With DFT (r2SCAN), we obtain for a Ga atom (bonded to 5 O; 3.57 Å from the defect) at interstitial H (charge +1; as a hydroxyl; nearest metals In at 2.5 Å, Zn at 2.6 Å, In at 2.6 Å, Zn at 2.7 Å and Ga at 2.9 Å) in InGaZnO$_4$ (amorphous, low density, 5.53 g/cm³) (remark: not checked against measurements; a learned potential made the glass; includes a lasting rearrangement of the glass; without the cell's charged background, about 0.2 eV higher per unit of positive charge; with the core hole its sign may differ) an initial-state ΔBE(Ga 1s) vs. the Ga mean in the defect-free film of 0.41 eV and a change in the atom's initial-state Ga 1s binding energy on introducing the defect of 0.17 eV. With HSE06-D3(BJ)//r²SCAN+rVV10, we obtain for the reaction C4H11O3Si* + H* → C4H10 + H2O3Si* at a full inhibitor layer of butyltrihydroxysilane (bound by Si(nBu)(OH)3 + NH2* → SiC4H11O3* + NH3; 3.4 per nm²) on amorphous Si3N4 with 4.3 NH2 and 4.3 NH per nm² (1.16 nm² cell) (remark: r2SCAN+rVV10 missed its lab check on layers' densities and losses; its edge-sharing tetrahedra may be unusually reactive; one patch of a glass that a learned potential made; the slab has a lower form) an energy barrier of 3.16 eV, a ΔE$_{rxn}$ (adsorbed products) of -0.19 eV, a ΔE$_{rxn}$ to the separated products of 0.12 eV and a ΔE$_{des}$ (gaseous product) of 0.30 eV. With r²SCAN+rVV10, we obtain for the reaction Ca-O + H2O → Ca-OH + H-O of one molecule with one Ca-O bond in glassy CaMgSi$_2$O$_6$ (at one 2.56 Å bond picked as typical, with the attacked Ca bonded to 7 O, and the leaving O to 1 Si, 1 Mg and 2 Ca at angles of 92°, 93° and 96° to the bond) (remark: a learned potential made the glass) a calculated E$_g$(Γ) before the molecule arrives of 4.63 eV. Calculations on the asymmetric 46.4° grain boundary (12 -11 5)/(16 -3 -5) (Σ29) in fcc Rh with LAK + Landauer transport (remark: the same calculation in r2SCAN missed its lab check) yield a RA of 0.406 fΩ m², a mean reflection coefficient for electrons arriving from the (12 $\bar{1}$1 5) grain of 47.6 %, a mean reflection coefficient for electrons arriving from the (16 $\bar{3}$ $\bar{5}$) grain of 49.8 % and a ballistic Landauer conductance per unit area of 1.199 ×10¹⁵ S/m². Calculations on an H atom (of a hydroxyl; nearest O at 0.996 and 1.70 Å; its O has Zn at 1.95 Å (which has 4 O), Zn at 2.13 Å (4 O), In at 2.22 Å (6 O)) at interstitial H (charge -1; as a hydroxyl; nearest metals Zn at 2.3 Å, Zn at 2.4 Å, In at 2.5 Å, Ga at 2.6 Å and Ga at 2.8 Å) in amorphous In-Ga-Zn oxide (In:Ga:Zn = 1:1:2) with HSE06 on r²SCAN geometries (remark: such values missed their lab check, which had only other elements; a learned potential made the glass; it may ionize in a larger cell; metals trap two of the electrons, and in HSE06 such forms are almost never as stable as charge +1) yield a ²H quadrupolar coupling constant (C_Q) of 0.201 MHz and an electric-field-gradient (EFG) asymmetry η of 0.06. Calculations on an isolated neutral Rh–Sb atom pair (unrestricted formalism, lowest electronic state obtained) with scalar-relativistic ωB97M-V (remark: unlike r2SCAN's) yield a net number of unpaired spins at a separation of 0.5 Å of 6, a net number of unpaired spins at a separation of 0.6 Å of 2, a net number of unpaired spins at a separation of 1.5 Å of 2 and a net number of unpaired spins at a separation of 2.2 Å of 2. With CCSD(T)//ωB97X-D3(BJ), we obtain for gaseous CFBrI (name: bromofluoroiodomethyl radical) an adiabatic ionisation energy of 7.81 eV. Calculations on the point defect Na$_\text{Al}$ in AlSb with DD-RSH-CAM (remark: this charge state isn't settled) yield a nearest-neighbour Na–Sb distance, charge state +1 of 2.98 angstrom and a magnitude of the Na displacement from its lattice site for defect charge +1 of 1.05 angstrom. Calculations on interstitial Fe in 2H-WS2 (P63/mmc) with r²SCAN+rVV10 with HSE06 band edges (remark: a lower state may be missing; such peaks were too low in GaN) yield a free-to-bound emission peak (radiative hole capture, initial q = 0) of 0.72 eV. With ωB97M-V//ωB97X-D3(BJ), we obtain for the OH⁻ + Os(OH)$_2$ fragmentation channel in DEA to gaseous Os(OH)$_3$ (remark: not checked against measurements; includes a large, rough spin-orbit shift; a ground state's spin is unsure) a thermodynamic threshold (T = 0 K) of 1.70 eV. With r²SCAN+rVV10//rev-vdW-DF2, we obtain for CH$_2$C(C)C(C)CH$_2$O* dissociation to CH$_2$C(C)C(C)CH$_2$* + O* at the (0001) surface of ruthenium (remark: not checked against measurements) a ΔE$_{rxn}$ (species adsorbed separately) of -1.38 eV. With HSE06 on r²SCAN+rVV10 geometries, we obtain for an M-phase (P21/c) ZrO$_2$ (100) film with 6 layers of metal ions and vacuum on both sides (each surface carrying 2 added NH$_3$ per 28 Å²) (remark: not checked against measurements; sensitive to the arrangement of H; the k-mesh can miss a band edge) an ionisation energy I (mean of top and bottom faces) of 5.19 eV. Calculations on Hf$_6$NiSb$_2$ (P$\bar{6}$2m, no. 189) (cell and coordinates from the r²SCAN meta-GGA) with r²SCAN + spin-orbit coupling yield an average Fermi velocity of 4.08 ×10⁵ m/s. With transition-state theory on r²SCAN+rVV10, we obtain for the etch step (*Si)GeBr3 → *SiBr + GeBr2(g) (GeBr2 leaving) on Si(111), with one H on each top Si atom (1.15 nm² cell) (remark: this method missed its lab check on barriers) a decimal logarithm of the rate constant for surmounting the barrier (s⁻¹) at T = 25 °C of -5.4, a decimal logarithm of the rate constant for surmounting the barrier (s⁻¹) at T = 250 °C of 2.4 and a decimal logarithm of the rate constant for surmounting the barrier (s⁻¹) at T = 600 °C of 6.6. With RPBE, we obtain for a single Mo adatom on the Co(0001) surface whose outermost layer is one-quarter Mg (remark: the same calculation in r2SCAN+rVV10 missed its lab check on metal adatoms; the adatom is metastable, as it's lower once it enters or rearranges the surface; the added element's arrangement is assumed) an energy of adsorption from the free atom (negative for stable adsorption) of -3.744 eV. Calculations on the Si$_\text{C}$–Cl$_\text{C}$ complex in 4H-SiC (4H polytype, charge +3, C1 symmetry, local vibrational mode: the highest of 2, in a phonon gap) with DFT (r2SCAN) yield a polar angle θ of the displacement relative to c (defect Si) of 43 deg. Calculations on a shorted capacitor of polar (Pca21) HfO2 (001) between Au(111) electrodes (8 cation planes thick, fcc Au strained to fit the film, abrupt single-domain model, polarization counted from cubic fluorite, planes counted from the interface that the polarization points away from) with r²SCAN+rVV10 (remark: not checked against measurements; an electrode reconstructed) yield a mean Bader charge per cation in cation plane 7 of 2.66 e and a mean Bader charge per cation in cation plane 8 of 2.54 e. Calculations on gaseous AlMe2(NCMe) (name: (acetonitrile)dimethylaluminium) with ωB97M-V//ωB97X-D3(BJ) (remark: not checked against measurements) yield an adiabatic electron affinity (AEA) of 0.47 eV. Calculations on the point defect Ru$_\text{i}$ in YAl$_3$N$_4$ (Cm, no. 8) (atomically ordered alloy, each species in equilibrium with its pure elemental phase) with rev-vdW-DF2 with HSE06 band edges (remark: a lower state may be missing; the guest may have taken a host atom's site; not checked against measurements) yield a defect formation enthalpy with the Fermi energy at midgap of 3.81 eV and a preferred defect charge q with the electron chemical potential at mid-gap of 2 e. With LAK on r²SCAN geometries, we obtain for an O atom (bonded to 1 In, 1 Ga and 1 Zn; 1.78 Å from the defect) at interstitial H (charge -1; as a hydroxyl; nearest metals Ga at 2.4 Å, In at 2.7 Å, In at 2.8 Å, Ga at 3.1 Å and Zn at 3.4 Å) in a-InGaZnO (In:Ga:Zn = 1:3:2) (remark: such values missed their lab check; a learned potential made the glass; metals trap two of the electrons, and in HSE06 such forms are almost never as stable as charge +1; the sign means little, as η is near 1) a ¹⁷O NMR quadrupolar coupling parameter C_Q of 2.81 MHz. With detailed balance with unit sticking on RPBE//rev-vdW-DF2, we obtain for AlH$_2$(CH$_3$) adspecies on the Al termination of Al$_3$Ti(110) (remark: the same calculation in rev-vdW-DF2 missed its lab check on binding energies) a log10 of the rate constant for desorption in s⁻¹ at 200 °C of 2.4, a log10 of the rate constant for desorption in s⁻¹ at 300 °C of 5.0 and a log10 of the rate constant for desorption in s⁻¹ at 400 °C of 6.8. Calculations on the Si$_\text{Zn}$–Mg$_\text{Zn}$ complex in ZnO (charge +2, atom: Si with 4 O at 1.66 to 1.67 Å, part of the defect) with r²SCAN ΔSCF (remark: such values missed their lab check; the frozen core may make Si's shifts 10 to 20% too large) yield a ΔE$_B$(Si 2p) relative to Si_Zn (q = +2) of 0.03 eV, an initial-state component of the Si 2p XPS chemical shift, referenced to silicon substituting for zinc in the +2 charge state of 0.01 eV and a Si 2p XPS shift due to final-state effects (referenced to silicon substituting for zinc in the +2 charge state) of 0.02 eV. With r²SCAN-D4//ωB97X-D3(BJ), we obtain for gaseous Ir(Me-amd)(C2H4) (name: (N,N'-dimethylacetamidinato)(ethylene)iridium) (remark: not checked against measurements) a vertical IP of 6.22 eV, an adiabatic ionisation energy of 6.04 eV, an adiabatic electron affinity (AEA) of 0.95 eV and a VDE of the anion of 1.48 eV. With PBE0-D3(BJ), we obtain for the gas-phase reaction Se(NEtMe)2 + H2O → Se(NEtMe)(OH) + HNEtMe (remark: not checked against measurements) a heat of reaction at 298 K (ΔH, negative if exothermic) of 23.3 kJ/mol and an entropy of reaction, ΔS$_{rxn}$ (T = 298 K, P = 1 bar) of 35 J/(mol K). Calculations on the gas-phase reaction AlCl3 + H2O → AlCl2(OH) + HCl with PBE0-D3(BJ)//ωB97M-V (remark: not checked against measurements; the saddle lies below the separated products; the reactants first form a complex; the barrier from the reactants' complex may be much higher) yield an apparent enthalpy barrier of the single step at 298 K, relative to infinitely separated reactants of -23.1 kJ/mol. Calculations on a surface Hf atom (bonded to 6 O, and to F of the adsorbate; 3.3 Å below the adsorbate-free surface's top heavy atom) beside intact adsorbed CHF3 on amorphous HfO$_2$ surface at a coverage of 6.7 OH per nm² (0.84 nm⁻² coverage) with PBEsol ΔSCF on r²SCAN+rVV10 geometries (remark: its lab check passed, but had no case like this; one small patch, and a learned potential made the glass; less sure for a transition metal in a compound) yield a Hf 4f7/2 chemical shift referenced to the substrate's own Hf 4f7/2 line of 0.29 eV. Calculations on an ordered monolayer of the carboxylic acid C13H26O2 (R-COOH → RCOO* + H*, R = dodecyl, H* on a surface anion) on adsorbate-free anatase TiO$_2$(101) (molecules packed at 3.45 per nm², 2 to a cell) with rev-vdW-DF2 (remark: this kind of calculation missed its lab check; such changes were mostly too negative) yield a ΔWF upon coating (vacuum-level offset, band bending not included) of -1.15 eV. Calculations on C at the bcc Mo Σ3(110) twist grain boundary (one segregated atom for every 0.84 nm² of boundary) with DFT (PBEsol) (remark: only its sign in r2SCAN was checked against measurements) yield a solute-induced change in the work of separation per solute atom in the Rice-Wang model, lowest-energy site on either fracture surface (negative = embrittling) of -0.36 eV. With scalar-relativistic PBE0, we obtain for an isolated neutral Rh–W atom pair (lowest electronic state found, head-on collision, vs. center-of-mass energy) (remark: not checked against measurements) a closest-approach distance at 300 eV of 0.946 angstrom, a closest-approach distance at 1000 eV of 0.721 angstrom and a closest-approach distance at 3000 eV of 0.531 angstrom. Calculations on a shorted capacitor of tetragonal (P4mm) PbTiO3 (001) between Pt(001) electrodes (17 cation planes thick, ending in TiO2, fcc Pt strained to fit the film, abrupt single-domain model, with Sn in place of all the outermost cations at its top interface, polarized away from the top interface, planes counted from the interface that the polarization points away from) with r²SCAN+rVV10 (remark: not checked against measurements) yield a DOS at the Fermi level in cation layer 7 of 4.5e-06 per eV per cation, a DOS at the Fermi level in cation layer 8 of 5e-07 per eV per cation, a DOS at the Fermi level in cation layer 9 of 2.2e-06 per eV per cation, a DOS at the Fermi level in cation layer 10 of 1.3e-06 per eV per cation, a DOS at the Fermi level in cation layer 11 of 3.5e-05 per eV per cation and a DOS at the Fermi level in cation layer 12 of 1.9e-05 per eV per cation. With PBEsol ΔSCF on r²SCAN geometries, we obtain for a Hf atom (bonded to 7 O at 2.04 to 2.25 Å; 3.4 Å into the amorphous HfO2 from the electrode's outer plane) in a stack of TiN(001)/amorphous HfO$_2$/TiN(001) with an excess of 5.2 O atoms nm⁻² (remark: atoms' shifts narrowly missed their lab check; one small model of the interface; the stack has a lower, rebuilt form; the shift's zero is unsure by a few tenths of an eV; the frozen core made Hf's shifts 21% too large in test molecules) a ΔE$_B$(Hf 4f) relative to the a-HfO$_2$ average taken 3–5.5 Å from the metal electrode of -0.08 eV, an initial-state component of the Hf 4f BE shift (vs. mean BE 3–5.5 Å from the metal in a-HfO$_2$) of -0.04 eV and a final-state screening component of the Hf 4f XPS shift relative to the mean line 3–5.5 Å into the amorphous HfO$_2$ from the metal of -0.04 eV. Calculations on β-Ga2O3 (C2/m) with Nb on 4.17% of the Ga sites (1.6×10²¹ cm⁻³) (periodic array of neutral dopants, site beside 6 O, at the undoped r2SCAN lattice, site symmetry m, no spin-orbit coupling) with DFT (r2SCAN) (remark: not checked against measurements; dopant states pin the Fermi level, so the carrier count is an estimate) yield a mean energy of the minority-spin Nb d level in the conduction band (above the valence band edge) of 5.47 eV, a bottom of the minority-spin Nb d level in the conduction band (above the valence band edge) of 5.13 eV, a top of the minority-spin Nb d level in the conduction band (above the valence band edge) of 5.88 eV, an occupied fraction of the Nb d-derived minority-spin level inside the conduction band of 0.0 % and a share on Nb of the minority-spin Nb d level in the conduction band of 64 %.